First-principles data

r2SCAN meta-GGA predicts that a (001)-oriented surface of Nb$_{3}$O$_{5}$ (Cc) (O termination above Nb and, on the other side, O termination above Nb and O) has a mean surface excess energy per unit area of 1.28 J m-2 and an average isotropic surface stress (positive = tensile) of -1.6 N/m.